Simulation summary

| Compound | Symmetry | Functional | Remark | Calculated band gap [eV] | expt. |
|---|---|---|---|---|---|
| LaSi3O2 | P-3m1 | DFT (r2SCAN) | - | 0.9 | - |
| KNbSe$_2$ | P6$_3$/mmc | hybrid DFT (HSE06) | - | 1.2 | - |
| Sc$_7$B$_8$O$_3$ | P-3m1 | DFT (r2SCAN) | - | 0.0 | - |
| Sn$_2$PSe | R-3m | DFT (r2SCAN) | - | 0.0 | - |
| Y8CoAl7W8O48 | P1 | hybrid DFT (HSE06) | - | 4.1 | - |
| Ag2Cr3Hf4Si3O24 | P1 | DFT (r2SCAN) | - | 0.8 | - |
| half-Heusler YNiBi | F-43m | hybrid DFT (HSE06) | - | 0.3 | - |
| InSb$_2$O$_6$ | P4$_2$/mnm | DFT (PBEsol) | - | 0.0 | - |
| Hf(SeO3)2 | R-3 | r2SCAN+rVV10 | - | 4.2 | - |
| La$_2$MgSnO$_6$ | P2$_1$/c | hybrid DFT (HSE06) | - | 5.8 | - |
| LiNd$_2$HO$_3$ | Immm | DFT (r2SCAN) | 4f levels left out | 2.3 | - |
| NaSr2SbS4 | Cm | r2SCAN+rVV10 | - | 1.5 | - |
| LiYMgWN$_4$ | Pna2$_1$ | DD-r2SCANH with spin-orbit coupling | - | 4.7 | - |
| ScOF (scandium oxyfluoride) | Pmn2$_1$ | hybrid DFT (HSE06) | - | 6.3 | - |
| SbTeI (antimony telluroiodide) | R-3 | HSE06+D3 | - | 1.2 | SbTeI (phase not stated): optical gap = 1.25 eV (along c, E parallel to c) |
| H$_{12}$B$_3$P$_2$N | Amm2 | hybrid DFT (HSE06) | - | 6.1 | - |
| BaCuO$_2$ (barium cuprate) | Cmcm | r2SCANh | - | 2.5 | - |
| Fe$_2$VAl | I-4m2 | hybrid DFT (HSE06) | - | 0.0 | - |
| Pb$_3$MgSe$_2$S$_2$ | I4/mmm | DFT (r2SCAN) | - | 0.7 | - |
| Sr$_2$AuBi | Fm-3m | r2SCAN+rVV10 | - | 0.6 | - |
| Cd$_3$SeS$_2$ | I4/mmm | r2SCAN+rVV10 | - | 0.3 | - |
| Rh$_3$InBi$_2$ | P6/mmm | rev-vdW-DF2 | - | 0.0 | - |
| Ca$_2$Ti$_3$O$_8$ | C2/m | hybrid DFT (HSE06) | - | 4.4 | - |
| CdGeSb2Te4I2 | P-3m1, #164 | DFT (r2SCAN) | - | 0.8 | - |